Relaxed structures from a DFT study of a Si vacancy near the interface of Si2N2O on Si(001)

They can include metastable forms and reference structures, such as a clean host or a free molecule. Learned potentials proposed many of the starting structures, and made any amorphous part.

A periodic cell (H8N50O25Si160, charge +1, net moment 1 μB), relaxed in r2SCAN:
243
Lattice="11.5491 0 0 0 11.5491 0 -0.0578 0.2343 28.0609" pbc="T T T"
N 8.163 0.183 0.042
O 2.343 1.065 0.105
O 7.339 7.472 0.093
N 11.254 0.343 0.235
N 3.372 3.54 0.413
Si 9.394 4.057 0.671
Si 2.226 4.735 0.73
Si 6.488 11.516 0.715
Si 5.884 7.638 0.863
Si 1.32 7.889 0.867
Si 10.438 7.967 0.93
Si 5.048 3.72 1.022
Si 9.663 0.282 1.096
Si 1.199 0.457 1.128
Si 9.571 6.02 1.973
Si 1.925 9.858 2.043
Si 5.976 9.641 2.108
Si 5.605 1.761 2.15
Si 5.595 5.731 2.209
Si 9.469 2.344 2.333
Si 9.771 9.782 2.279
Si 1.912 6.173 2.429
Si 1.147 1.625 3.275
Si 11.402 5.601 3.417
Si 7.662 5.822 3.439
Si 3.929 9.744 3.395
Si 3.614 1.843 3.617
Si 7.499 2.008 3.55
Si 0.149 9.585 3.6
Si 7.805 9.612 3.57
Si 3.839 5.913 3.716
Si 11.102 3.316 4.014
Si 7.778 0.049 4.862
Si 3.811 3.853 4.878
Si 7.66 3.917 4.871
Si 0.019 7.567 4.868
Si 7.712 7.691 4.905
Si 3.898 7.879 4.931
Si 0.274 11.543 4.867
Si 3.938 11.526 4.966
Si 9.718 3.72 6.037
Si 9.773 0.052 6.146
Si 5.754 3.919 6.238
Si 9.66 7.664 6.244
Si 1.935 3.821 6.256
Si 1.947 7.699 6.257
Si 5.811 7.776 6.3
Si 5.884 11.575 6.272
Si 2.051 11.491 6.359
Si 9.723 5.665 7.493
Si 1.964 1.926 7.625
Si 9.68 1.928 7.561
Si 5.812 1.985 7.591
Si 1.971 5.746 7.588
Si 5.778 5.807 7.622
Si 9.699 9.658 7.55
Si 1.958 9.586 7.686
Si 5.84 9.687 7.665
Si 7.746 1.965 8.939
Si 0.046 5.735 8.938
Si 7.771 5.724 8.902
Si 0.029 1.947 8.965
Si 3.897 1.982 8.975
Si 3.869 5.762 8.997
Si 0.023 9.638 8.999
Si 3.903 9.651 9.02
Si 7.782 9.683 8.974
Si 7.759 7.688 10.246
Si 0.033 7.661 10.285
Si 3.882 7.696 10.323
Si 0.022 11.595 10.339
Si 3.878 11.628 10.345
Si 7.732 11.624 10.345
Si 0.04 3.847 10.369
Si 7.733 3.848 10.36
Si 3.862 3.858 10.402
Si 5.821 7.661 11.635
Si 9.661 7.678 11.615
Si 1.951 0.125 11.703
Si 9.661 3.852 11.741
Si 1.954 7.716 11.662
Si 5.792 11.634 11.724
Si 9.657 11.619 11.706
Si 5.799 3.837 11.751
Si 1.933 3.86 11.795
Si 5.755 9.622 12.928
Si 9.657 9.615 12.921
Si 1.933 9.7 12.93
Si 9.613 5.817 13.044
Si 1.954 5.838 13.095
Si 5.808 5.774 13.079
Si 9.693 1.946 13.163
Si 1.922 1.962 13.244
Si 5.77 1.969 13.22
Si 7.704 9.509 14.188
Si 3.82 9.659 14.292
Si 0.026 9.798 14.264
Si -0.023 5.968 14.378
Si 7.769 1.909 14.516
Si 7.717 5.739 14.46
Si 3.895 5.778 14.475
Si -0.001 2.017 14.681
Si 3.83 1.958 14.679
Si 7.683 11.337 15.58
Si 7.619 7.718 15.72
Si 3.801 7.779 15.695
Si -0.009 7.978 15.661
Si 0.016 4.172 15.844
Si 7.844 3.858 15.905
Si 3.829 11.408 15.873
Si 11.454 11.471 15.929
Si 3.83 3.986 16.062
Si 9.565 8.203 16.911
Si 5.868 10.668 16.887
Si 5.667 8.153 17.049
Si 1.873 7.858 17.068
Si 5.908 3.654 17.221
Si 1.851 11.091 17.232
Si 9.378 11.1 17.169
Si 9.754 4.402 17.329
Si 1.812 4.64 17.316
O 9.286 0.98 18.017
N 1.696 6.303 18.024
N 1.928 9.437 17.97
N 9.101 9.574 18.055
N 6.082 2.178 18.261
H 10.1 3.331 18.289
O 5.327 7.254 18.424
O 1.505 3.502 18.482
Si 9.768 6.575 18.478
N 1.95 0.653 18.576
N 6.304 4.677 18.627
Si 6.154 0.48 18.721
N 8.261 7.152 19.113
Si 1.727 2.194 19.399
Si 5.504 5.968 19.422
Si 8.842 1.438 19.497
Si 6.634 3.245 19.508
Si 8.292 8.85 19.488
N 4.851 11.202 19.599
Si 3.315 0.342 19.705
Si 1.111 6.564 19.673
N 11.017 7.057 19.658
Si 1.653 9.461 19.672
N 7.482 0.47 19.892
H 7.918 6.67 19.939
N 3.365 2.048 19.965
N 8.238 3.003 19.966
N 4.109 5.133 20.007
O 6.808 9.384 19.954
O 0.071 9.669 19.998
N 2.094 7.92 20.345
O 10.103 1.144 20.474
N 2.499 10.642 20.609
Si 4.11 3.408 20.666
Si 10.841 8.43 20.718
N 1.333 5.307 20.76
O 6.262 6.474 20.835
Si 5.498 10.016 20.758
N 0.793 2.47 20.92
O 5.701 3.101 20.852
N 9.223 8.819 20.957
Si 2.986 5.471 21.24
N 4.713 8.592 21.439
Si 7.456 0.357 21.612
Si 10.836 2.056 21.6
Si 8.422 3.274 21.676
Si 1.328 3.89 21.746
O 10.037 3.488 21.789
Si 3.058 8.14 21.813
N 3.043 3.874 21.88
N 5.985 11.156 22.011
H 7.695 4.463 22.097
Si 5.894 7.455 22.103
O -0.027 8.271 22.195
Si 2.392 10.799 22.281
N 8.667 11 22.378
N 8.002 1.796 22.506
N 3.014 6.585 22.518
Si 8.661 9.316 22.497
O 3.567 0.227 22.716
N 7.154 8.475 22.759
O 1.041 11.422 22.875
N 2.595 9.282 23.001
Si 5.083 0.345 23.241
N 10.722 1.43 23.242
Si 9.094 0.746 23.435
N 0.765 4.252 23.384
N 5.121 2.053 23.474
H 5.989 2.57 23.48
N 5.345 6.394 23.462
H 6.759 8.822 23.634
Si 11.067 8.128 23.743
Si 0.768 1.079 23.931
O 7.892 6.026 23.878
N 10.477 6.543 23.871
N 9.705 9.17 23.95
N 2.147 2.131 24.004
Si 3.742 5.975 23.979
Si 11.261 5.129 24.31
Si 3.808 2.61 24.373
N 3.436 4.324 24.473
Si 6.472 5.98 24.622
Si 2.182 9.403 24.649
Si 1.823 3.703 24.657
Si 9.179 5.984 24.802
N 5.316 11.377 24.848
N 0.845 8.277 24.854
N 8.477 11.616 24.949
N 9.847 4.392 24.987
H 1.809 10.751 24.959
H 5.168 10.424 25.153
O 6.409 4.496 25.267
Si 9.17 10.085 25.314
N 3.186 6.808 25.391
O 0.527 0.731 25.511
N 0.637 5.573 25.743
Si 1.489 7.017 25.823
O 6.412 7.145 25.769
O 3.406 9.316 25.787
Si 5.341 0.983 26.116
N 4.014 2.071 26.08
O 8.03 9.244 26.133
N 6.786 1.976 26.181
O 8.915 6.751 26.211
N 1.54 3.278 26.348
O 10.355 10.548 26.349
Si 8.205 1.035 26.415
N 9.743 1.798 26.358
Si 9.711 3.491 26.426
Si 10.924 0.533 26.6
Si 6.792 3.644 26.615
Si 7.678 7.741 26.593
Si 3.534 7.939 26.649
Si 0.687 4.53 27.136
Si 2.821 2.524 27.225
N 8.308 3.976 27.307
N 1.969 7.612 27.395
O 5.426 11.629 27.48
H 9.991 8.322 27.576
N 10.733 4.078 27.693
O 5.701 4.171 27.651
O 4.686 7.999 27.744

A periodic cell (H8N50O25Si160, charge -4), relaxed in r2SCAN:
243
Lattice="11.5491 0 0 0 11.5491 0 -0.0578 0.2343 28.0609" pbc="T T T"
O 2.289 0.917 0.068
O 7.335 7.482 0.087
N 11.235 0.205 0.188
N 3.414 3.322 0.519
Si 9.459 3.903 0.717
Si 6.498 11.492 0.714
Si 5.875 7.626 0.877
Si 1.366 7.76 0.907
Si 9.619 0.095 0.997
Si 5.05 3.668 0.981
Si 10.488 7.795 0.989
Si 1.154 0.408 1.161
Si 1.915 3.857 1.356
Si 9.65 5.853 2.075
Si 5.953 9.631 2.111
Si 1.893 9.811 2.051
Si 5.841 1.794 2.155
Si 9.656 2.07 2.221
Si 5.606 5.693 2.181
Si 1.936 5.954 2.325
Si 9.758 9.656 2.251
Si 0.414 1.936 3.001
Si 3.724 1.864 3.371
Si 7.675 5.796 3.427
Si 3.905 9.75 3.39
Si 7.736 1.979 3.537
Si 11.524 5.745 3.574
Si 7.799 9.593 3.562
Si 0.113 9.684 3.618
Si 3.837 5.885 3.676
Si 0.144 3.718 4.723
Si 0.125 0.17 4.768
Si 3.928 3.791 4.8
Si 3.928 0.076 4.853
Si 7.758 3.903 4.862
Si 0.014 7.707 4.903
Si 7.717 7.676 4.902
Si 3.904 7.863 4.89
Si 7.782 11.579 4.876
Si 9.747 3.823 6.134
Si 9.748 0.057 6.179
Si 2.005 3.844 6.168
Si 5.82 3.909 6.202
Si 1.966 7.751 6.244
Si 1.991 11.593 6.206
Si 5.84 11.578 6.226
Si 9.653 7.712 6.27
Si 5.806 7.769 6.281
Si 1.994 5.771 7.542
Si 1.985 1.962 7.578
Si 5.83 1.982 7.567
Si 9.673 1.96 7.571
Si 9.699 5.736 7.558
Si 5.808 5.801 7.599
Si 1.96 9.687 7.593
Si 5.838 9.696 7.629
Si 9.678 9.685 7.579
Si 0.051 1.978 8.941
Si 3.904 1.993 8.942
Si 7.746 1.982 8.946
Si 0.074 5.77 8.927
Si 7.756 5.775 8.94
Si 3.877 5.778 8.962
Si 0.048 9.675 8.968
Si 3.891 9.691 8.969
Si 7.761 9.701 8.979
Si 3.889 0.096 10.323
Si 7.731 0.091 10.349
Si 0.061 7.702 10.274
Si 3.881 7.725 10.282
Si 7.742 7.727 10.279
Si 0.043 11.625 10.325
Si 0.053 3.875 10.356
Si 3.869 3.871 10.376
Si 7.732 3.873 10.364
Si 5.798 7.7 11.634
Si 9.677 7.711 11.607
Si 5.793 0.11 11.71
Si 1.968 0.151 11.687
Si 5.794 3.859 11.735
Si 9.671 3.874 11.723
Si 1.972 7.74 11.654
Si 9.669 11.642 11.686
Si 1.949 3.878 11.773
Si 9.666 9.644 12.919
Si 1.946 9.729 12.925
Si 5.746 9.654 12.932
Si 9.63 5.84 13.032
Si 9.699 1.969 13.146
Si 5.798 5.797 13.067
Si 1.973 5.851 13.08
Si 1.933 1.984 13.233
Si 5.766 1.99 13.203
Si 7.702 9.538 14.19
Si 3.822 9.687 14.311
Si 0.038 9.813 14.265
Si 7.72 5.769 14.447
Si 0.001 5.975 14.373
Si 7.766 1.936 14.506
Si 3.899 5.799 14.487
Si 0.004 2.031 14.68
Si 3.838 1.982 14.69
Si 7.68 11.374 15.578
Si 7.619 7.741 15.714
Si 3.805 7.801 15.705
Si 0.001 7.982 15.653
Si 0.037 4.169 15.837
Si 7.844 3.883 15.889
Si 3.825 11.441 15.888
Si 11.46 11.486 15.931
Si 3.831 4.003 16.064
Si 9.574 8.224 16.893
Si 5.868 10.679 16.877
Si 5.671 8.176 17.049
Si 1.875 7.869 17.07
Si 5.91 3.656 17.2
Si 1.851 11.109 17.238
Si 9.379 11.115 17.15
Si 9.758 4.434 17.291
Si 1.827 4.656 17.304
O 9.29 0.991 18.019
N 1.701 6.314 18.04
N 1.925 9.451 17.989
N 9.095 9.594 18.056
N 6.081 2.181 18.265
H 10.071 3.375 18.279
O 5.327 7.255 18.426
O 1.528 3.522 18.492
Si 9.775 6.592 18.456
N 1.945 0.665 18.6
N 6.305 4.678 18.628
Si 6.151 0.481 18.715
N 8.263 7.163 19.098
Si 1.735 2.215 19.411
Si 5.505 5.97 19.416
Si 8.842 1.444 19.494
Si 6.632 3.249 19.501
Si 8.292 8.86 19.475
N 4.849 11.209 19.612
Si 3.311 0.348 19.719
Si 1.118 6.558 19.684
N 11.022 7.051 19.657
Si 1.658 9.463 19.686
N 7.483 0.474 19.889
H 7.921 6.679 19.922
N 3.371 2.054 19.984
N 8.233 3.005 19.967
N 4.116 5.135 20.017
O 6.811 9.39 19.976
O 0.077 9.666 20.031
N 2.1 7.922 20.356
O 10.113 1.165 20.465
N 2.503 10.645 20.627
Si 4.119 3.413 20.683
Si 10.842 8.411 20.721
N 1.343 5.308 20.78
O 6.263 6.484 20.831
Si 5.498 10.027 20.773
N 0.802 2.489 20.931
O 5.71 3.106 20.855
N 9.225 8.806 20.944
Si 2.994 5.475 21.252
N 4.713 8.602 21.458
Si 7.459 0.355 21.607
Si 10.841 2.074 21.6
Si 8.416 3.268 21.678
O 10.027 3.498 21.78
Si 1.346 3.891 21.796
Si 3.057 8.142 21.828
N 3.063 3.884 21.898
N 5.985 11.172 22.019
H 7.686 4.452 22.104
Si 5.896 7.452 22.111
O -0.035 8.209 22.192
Si 2.387 10.803 22.302
N 8.683 10.994 22.342
N 8.006 1.788 22.5
N 3.035 6.589 22.526
Si 8.67 9.309 22.48
O 3.572 0.215 22.743
N 7.161 8.473 22.753
O 1.053 11.466 22.877
N 2.562 9.278 23.006
N 10.719 1.439 23.229
Si 5.087 0.36 23.264
Si 9.105 0.733 23.422
N 0.775 4.252 23.401
N 5.086 2.067 23.482
N 5.363 6.375 23.457
H 5.953 2.581 23.563
Si 11.071 8.077 23.748
H 6.814 8.757 23.671
Si 0.776 1.125 23.939
O 7.904 6.041 23.859
N 10.487 6.506 23.918
N 9.715 9.142 23.911
N 2.117 2.192 24.032
Si 3.757 5.973 24
Si 3.766 2.611 24.413
Si 11.269 5.087 24.355
N 3.449 4.339 24.509
Si 6.49 5.948 24.619
Si 2.146 9.355 24.666
Si 1.806 3.799 24.803
Si 9.174 5.941 24.81
N 0.85 8.185 24.844
N 5.34 11.361 24.852
N 8.471 11.578 24.902
N 9.828 4.353 24.973
H 1.676 10.672 24.965
H 5.155 10.41 25.14
O 6.486 4.454 25.235
Si 9.168 10.051 25.277
N 3.216 6.831 25.385
O 0.523 0.723 25.491
N 0.775 5.415 25.732
Si 1.519 6.938 25.848
O 6.412 7.103 25.768
O 3.403 9.331 25.764
Si 5.332 0.961 26.136
N 4.004 2.026 26.084
O 8.033 9.188 26.073
N 6.783 1.941 26.161
O 8.896 6.696 26.218
N 9.734 1.754 26.319
O 10.373 10.499 26.27
Si 8.196 0.985 26.384
N 1.593 3.223 26.44
Si 9.701 3.458 26.426
Si 10.925 0.49 26.579
Si 6.797 3.608 26.625
Si 7.675 7.706 26.599
Si 3.519 7.963 26.663
Si 2.85 2.437 27.315
N 8.301 3.905 27.34
Si 0.787 4.427 27.377
N 1.957 7.648 27.363
O 5.385 11.625 27.503
N 10.713 4.074 27.63
O 5.648 4.168 27.569
H 10.017 8.171 27.636
O 4.699 8.032 27.726
N 8.083 0.262 27.988

A periodic cell (H8N50O25Si160, charge -3, net moment 1 μB), relaxed in r2SCAN:
243
Lattice="11.5491 0 0 0 11.5491 0 -0.0578 0.2343 28.0609" pbc="T T T"
O 2.29 0.913 0.06
O 7.334 7.482 0.09
N 11.234 0.205 0.188
N 3.399 3.319 0.533
Si 9.453 3.906 0.715
Si 6.495 11.492 0.712
Si 5.874 7.627 0.875
Si 1.365 7.764 0.908
Si 9.62 0.101 0.997
Si 5.04 3.667 0.986
Si 10.483 7.802 0.989
Si 1.156 0.408 1.153
Si 1.897 3.873 1.35
Si 9.645 5.859 2.077
Si 5.955 9.631 2.115
Si 1.894 9.813 2.057
Si 5.84 1.795 2.159
Si 9.666 2.08 2.221
Si 5.599 5.696 2.183
Si 1.931 5.961 2.335
Si 9.761 9.664 2.255
Si 0.448 1.972 2.972
Si 3.723 1.857 3.378
Si 7.671 5.8 3.432
Si 3.906 9.753 3.395
Si 7.742 1.985 3.537
Si 11.517 5.756 3.583
Si 7.8 9.598 3.566
Si 0.114 9.7 3.624
Si 3.834 5.887 3.681
Si 0.142 3.727 4.723
Si 0.133 0.193 4.763
Si 3.924 3.792 4.8
Si 3.929 0.075 4.862
Si 7.756 3.906 4.863
Si 0.011 7.722 4.905
Si 7.716 7.681 4.903
Si 3.902 7.866 4.893
Si 7.785 11.585 4.877
Si 9.745 3.827 6.133
Si 9.754 0.064 6.177
Si 2.002 3.848 6.169
Si 5.816 3.912 6.201
Si 1.963 7.757 6.247
Si 1.989 11.596 6.21
Si 5.844 11.582 6.228
Si 9.651 7.718 6.273
Si 5.805 7.774 6.283
Si 1.994 5.773 7.543
Si 1.983 1.967 7.58
Si 5.828 1.987 7.569
Si 9.67 1.964 7.573
Si 9.699 5.739 7.56
Si 5.805 5.804 7.601
Si 1.958 9.692 7.599
Si 5.839 9.702 7.635
Si 9.675 9.694 7.584
Si 0.047 1.98 8.94
Si 3.901 1.998 8.944
Si 7.743 1.986 8.946
Si 0.074 5.77 8.927
Si 7.755 5.777 8.94
Si 3.876 5.783 8.963
Si 0.045 9.677 8.971
Si 3.889 9.696 8.972
Si 7.758 9.706 8.986
Si 3.887 0.103 10.325
Si 0.058 7.702 10.271
Si 3.879 7.729 10.282
Si 7.742 7.729 10.278
Si 0.037 11.628 10.323
Si 7.727 0.098 10.353
Si 0.05 3.875 10.356
Si 3.867 3.877 10.377
Si 7.729 3.875 10.364
Si 5.796 7.701 11.635
Si 9.676 7.71 11.606
Si 5.788 0.111 11.718
Si 1.963 0.151 11.689
Si 5.791 3.861 11.741
Si 9.668 3.875 11.727
Si 1.969 7.742 11.653
Si 9.667 11.643 11.69
Si 1.944 3.88 11.777
Si 9.666 9.643 12.919
Si 1.943 9.728 12.925
Si 5.745 9.653 12.934
Si 9.625 5.841 13.033
Si 5.796 5.8 13.07
Si 1.966 5.855 13.082
Si 1.93 1.984 13.235
Si 5.764 1.992 13.211
Si 9.697 1.969 13.15
Si 7.702 9.535 14.185
Si 3.819 9.685 14.308
Si 0.036 9.814 14.265
Si 7.717 5.766 14.446
Si -0.008 5.979 14.374
Si 7.766 1.933 14.507
Si 3.895 5.798 14.483
Si 0.003 2.031 14.678
Si 3.833 1.98 14.688
Si 7.679 11.366 15.577
Si 7.618 7.739 15.713
Si 3.8 7.799 15.703
Si -0.001 7.987 15.657
Si 0.031 4.177 15.839
Si 7.841 3.881 15.891
Si 3.824 11.435 15.887
Si 11.46 11.486 15.931
Si 3.83 4.003 16.065
Si 9.57 8.22 16.898
Si 5.867 10.68 16.882
Si 5.668 8.169 17.049
Si 1.873 7.868 17.075
Si 5.908 3.66 17.21
Si 1.849 11.107 17.244
Si 9.377 11.114 17.156
Si 9.755 4.426 17.302
Si 1.822 4.651 17.313
O 9.286 0.992 18.016
N 1.701 6.311 18.037
N 1.925 9.45 17.987
N 9.097 9.59 18.053
N 6.08 2.183 18.263
H 10.079 3.363 18.281
O 5.326 7.254 18.424
O 1.52 3.515 18.49
Si 9.773 6.588 18.46
N 1.946 0.665 18.599
N 6.305 4.681 18.628
Si 6.151 0.483 18.72
N 8.261 7.16 19.097
Si 1.732 2.212 19.417
Si 5.503 5.971 19.421
Si 8.843 1.445 19.495
Si 6.633 3.25 19.503
Si 8.291 8.857 19.478
N 4.85 11.208 19.61
Si 3.312 0.347 19.721
Si 1.118 6.556 19.686
N 11.021 7.048 19.653
Si 1.657 9.462 19.688
N 7.483 0.475 19.888
H 7.918 6.677 19.921
N 3.37 2.053 19.983
N 8.235 3.007 19.965
N 4.114 5.134 20.016
O 6.81 9.39 19.966
O 0.075 9.661 20.025
N 2.1 7.92 20.353
O 10.115 1.164 20.46
N 2.501 10.644 20.625
Si 4.118 3.411 20.686
Si 10.841 8.409 20.721
N 1.342 5.305 20.78
O 6.263 6.485 20.83
Si 5.499 10.024 20.774
N 0.803 2.487 20.933
O 5.71 3.105 20.854
N 9.224 8.805 20.943
Si 2.994 5.473 21.254
N 4.712 8.599 21.455
Si 7.459 0.355 21.608
Si 10.84 2.071 21.601
Si 8.418 3.269 21.679
O 10.03 3.498 21.778
Si 1.344 3.89 21.8
Si 3.056 8.141 21.829
N 3.061 3.883 21.899
N 5.986 11.17 22.017
H 7.687 4.455 22.102
Si 5.895 7.451 22.114
O -0.036 8.206 22.19
Si 2.387 10.803 22.302
N 8.684 10.993 22.341
N 8.008 1.788 22.498
N 3.033 6.588 22.527
Si 8.67 9.309 22.481
O 3.573 0.217 22.735
N 7.158 8.476 22.751
O 1.052 11.463 22.875
N 2.563 9.278 23.004
N 10.719 1.438 23.229
Si 5.086 0.358 23.263
Si 9.105 0.732 23.423
N 0.775 4.254 23.407
N 5.089 2.066 23.48
N 5.359 6.377 23.459
H 5.958 2.575 23.567
Si 11.07 8.076 23.749
H 6.806 8.77 23.663
Si 0.775 1.122 23.938
O 7.9 6.041 23.861
N 10.486 6.505 23.919
N 9.714 9.142 23.911
N 2.121 2.186 24.029
Si 3.754 5.973 24.003
Si 3.77 2.61 24.413
Si 11.267 5.088 24.364
N 3.447 4.337 24.508
Si 6.487 5.949 24.622
Si 2.147 9.356 24.665
Si 1.808 3.786 24.796
Si 9.171 5.942 24.811
N 0.85 8.187 24.843
N 5.334 11.36 24.852
N 8.47 11.578 24.903
N 9.825 4.353 24.975
H 1.679 10.674 24.965
H 5.15 10.408 25.14
O 6.479 4.456 25.24
Si 9.167 10.05 25.278
N 3.211 6.828 25.39
O 0.521 0.725 25.491
N 0.761 5.425 25.749
O 6.408 7.106 25.771
O 3.403 9.329 25.762
Si 1.514 6.943 25.851
Si 5.329 0.959 26.136
N 4.005 2.029 26.085
O 8.033 9.189 26.076
N 6.78 1.94 26.163
O 8.894 6.696 26.22
N 9.73 1.755 26.323
O 10.373 10.499 26.27
Si 8.193 0.985 26.385
N 1.591 3.225 26.436
Si 9.693 3.458 26.427
Si 10.923 0.49 26.577
Si 6.789 3.608 26.628
Si 7.673 7.707 26.6
Si 3.517 7.963 26.664
Si 2.848 2.437 27.313
N 8.294 3.906 27.344
Si 0.777 4.428 27.362
N 1.954 7.652 27.367
O 5.382 11.624 27.505
N 10.708 4.074 27.632
O 5.637 4.162 27.574
H 10.014 8.176 27.636
O 4.694 8.034 27.731
N 8.082 0.264 27.993

A periodic cell (H8N50O25Si160, charge -2), relaxed in r2SCAN:
243
Lattice="11.5491 0 0 0 11.5491 0 -0.0578 0.2343 28.0609" pbc="T T T"
O 7.343 7.479 0.11
N 11.333 0.178 0.177
N 3.521 3.267 0.356
Si 6.537 11.463 0.686
Si 9.465 3.867 0.774
Si 1.398 0.226 0.903
Si 5.106 3.682 0.916
Si 5.884 7.62 0.891
Si 9.705 11.546 1.001
Si 1.36 7.555 1.089
Si 2.112 3.961 1.183
Si 10.515 7.529 1.301
Si 5.831 1.803 2.105
Si 5.964 9.635 2.118
Si 1.883 9.702 2.068
Si 9.547 1.981 2.229
Si 5.567 5.698 2.183
Si 9.78 9.574 2.272
Si 1.662 2.001 2.392
Si 9.754 5.555 2.434
Si 1.768 5.727 2.643
Si 3.895 9.743 3.386
Si 3.809 1.923 3.476
Si 7.625 5.778 3.454
Si 7.645 1.995 3.58
Si 7.8 9.611 3.577
Si 11.36 2.248 3.715
Si 3.819 5.898 3.688
Si 0.096 9.763 3.665
Si 11.473 4.599 4.291
Si 0.021 7.672 4.828
Si 7.715 0.044 4.899
Si 3.836 0.053 4.87
Si 11.527 0.206 4.947
Si 3.851 3.883 4.883
Si 7.663 3.94 4.909
Si 7.711 7.692 4.911
Si 3.863 7.883 4.911
Si 1.777 4.054 6.01
Si 9.722 4.107 6.045
Si 5.769 0.077 6.238
Si 9.675 7.813 6.248
Si 1.896 7.862 6.242
Si 1.919 0.146 6.261
Si 9.615 0.121 6.295
Si 5.749 3.931 6.255
Si 5.783 7.813 6.275
Si 1.886 2.155 7.496
Si 9.657 2.156 7.495
Si 1.946 5.868 7.523
Si 5.772 2.024 7.603
Si 5.748 5.858 7.616
Si 9.616 5.877 7.593
Si 5.775 9.742 7.641
Si 9.595 9.736 7.636
Si 1.916 9.766 7.623
Si -0.004 2.068 8.912
Si 3.806 2.096 8.909
Si 7.729 2.086 8.915
Si 0.026 5.843 8.914
Si 3.813 5.855 8.961
Si 7.69 5.866 8.968
Si -0.006 9.741 8.981
Si 3.837 9.77 8.993
Si 7.685 9.773 9.015
Si -0.006 0.158 10.301
Si 3.829 0.199 10.309
Si 7.698 0.193 10.338
Si 0.008 3.948 10.344
Si 0.017 7.759 10.273
Si 3.829 7.793 10.289
Si 7.669 7.802 10.308
Si 3.822 3.949 10.372
Si 7.683 3.945 10.366
Si 9.63 7.765 11.602
Si 1.916 0.208 11.683
Si 5.744 0.199 11.703
Si 9.634 0.152 11.685
Si 5.747 3.92 11.746
Si 9.63 3.931 11.725
Si 1.924 7.796 11.659
Si 5.735 7.765 11.659
Si 1.9 3.937 11.777
Si 5.709 9.732 12.927
Si 9.639 9.697 12.913
Si 1.911 9.783 12.921
Si 9.588 5.894 13.03
Si 9.669 2.019 13.15
Si 1.929 5.908 13.086
Si 5.757 5.855 13.077
Si 1.897 2.034 13.231
Si 5.732 2.052 13.222
Si 7.673 9.585 14.169
Si 3.787 9.736 14.303
Si 0.01 9.856 14.261
Si 7.685 5.809 14.442
Si 11.503 6.021 14.371
Si 7.743 1.972 14.504
Si 3.861 5.834 14.483
Si 3.798 2.016 14.683
Si -0.022 2.068 14.671
Si 7.663 11.398 15.579
Si 3.781 7.838 15.697
Si 7.603 7.785 15.705
Si -0.015 8.027 15.655
Si 0.011 4.217 15.835
Si 7.822 3.92 15.886
Si 3.8 11.468 15.894
Si 11.446 11.518 15.933
Si 3.817 4.033 16.068
Si 9.558 8.246 16.899
Si 5.85 10.716 16.884
Si 5.654 8.195 17.048
Si 1.859 7.887 17.077
Si 5.902 3.691 17.22
Si 9.367 11.14 17.158
Si 9.742 4.445 17.303
Si 1.808 4.66 17.318
Si 1.832 11.121 17.259
O 9.284 1.026 18.002
N 1.697 6.321 18.03
N 1.909 9.461 17.992
N 9.101 9.612 18.054
N 6.086 2.209 18.26
H 10.07 3.377 18.273
O 5.323 7.279 18.422
O 1.508 3.514 18.482
Si 9.775 6.602 18.455
N 1.932 0.666 18.617
N 6.309 4.709 18.628
Si 6.152 0.506 18.724
N 8.265 7.171 19.087
Si 1.732 2.218 19.421
Si 5.501 5.994 19.425
Si 8.848 1.468 19.488
Si 6.643 3.277 19.503
Si 8.303 8.865 19.482
N 11.025 7.051 19.646
N 4.855 11.218 19.607
Si 3.313 0.348 19.729
Si 1.123 6.56 19.688
Si 1.66 9.461 19.699
N 7.496 0.486 19.876
H 7.921 6.687 19.912
O 6.816 9.392 19.946
N 3.375 2.06 19.973
N 8.241 3.025 19.97
N 4.111 5.15 20.011
O 0.082 9.656 20.05
O 10.123 1.176 20.444
N 2.109 7.916 20.355
N 2.521 10.631 20.63
Si 4.121 3.421 20.674
Si 10.849 8.398 20.738
O 5.715 3.129 20.845
N 1.344 5.313 20.787
O 6.268 6.494 20.834
Si 5.507 10.018 20.759
N 0.807 2.495 20.933
N 9.23 8.792 20.949
Si 2.999 5.479 21.261
N 4.72 8.599 21.453
Si 7.49 0.341 21.596
Si 10.846 2.073 21.595
Si 8.427 3.267 21.69
O 10.039 3.5 21.785
Si 1.345 3.897 21.8
Si 3.067 8.134 21.838
N 3.063 3.883 21.889
N 6.019 11.147 21.992
H 7.688 4.442 22.13
Si 5.901 7.455 22.125
O -0.029 8.175 22.206
Si 2.411 10.774 22.311
N 8.71 10.98 22.34
N 8.033 1.772 22.492
N 3.045 6.584 22.54
Si 8.684 9.295 22.492
O 3.604 11.728 22.738
N 7.169 8.473 22.759
O 1.067 11.44 22.849
N 2.575 9.253 23.029
Si 5.125 0.333 23.231
N 10.743 1.428 23.215
Si 9.132 0.716 23.421
N 5.139 2.045 23.39
N 0.792 4.243 23.427
H 6.017 2.542 23.472
N 5.37 6.388 23.48
H 6.824 8.758 23.677
Si 11.085 8.047 23.771
Si 0.802 1.099 23.906
O 7.934 6.05 23.87
N 10.515 6.473 23.945
N 9.731 9.117 23.92
N 2.172 2.148 23.977
Si 3.761 5.982 24.028
Si 3.838 2.606 24.324
Si 11.294 5.066 24.413
N 3.472 4.324 24.475
Si 6.516 5.951 24.625
Si 1.855 3.711 24.738
Si 2.145 9.332 24.694
Si 9.193 5.92 24.836
N 5.408 11.344 24.814
N 0.852 8.165 24.889
H 1.686 10.66 24.948
N 8.521 11.561 24.91
N 9.854 4.33 25.022
H 5.287 10.385 25.108
O 6.539 4.442 25.213
Si 9.202 10.027 25.293
N 3.199 6.804 25.438
O 0.545 0.702 25.454
N 0.731 5.424 25.828
O 6.433 7.092 25.788
O 3.341 9.3 25.849
Si 1.499 6.923 25.923
N 4.11 2.041 25.97
Si 5.41 0.952 26.084
N 6.853 1.935 26.146
O 8.073 9.173 26.107
O 8.915 6.683 26.241
N 9.79 1.728 26.341
O 10.412 10.47 26.286
Si 8.253 0.969 26.393
N 1.617 3.172 26.38
Si 9.749 3.427 26.473
Si 10.973 0.463 26.566
Si 6.866 3.606 26.603
Si 7.694 7.692 26.625
Si 3.492 7.927 26.736
Si 2.934 2.366 27.175
Si 0.8 4.364 27.315
N 8.351 3.872 27.365
N 1.951 7.533 27.492
O 5.444 11.628 27.461
O 5.763 4.236 27.558
N 10.762 4.007 27.712
O 2.416 0.928 27.788
O 4.705 8.035 27.752
N 8.137 0.244 28.001
H 10.003 7.681 27.952
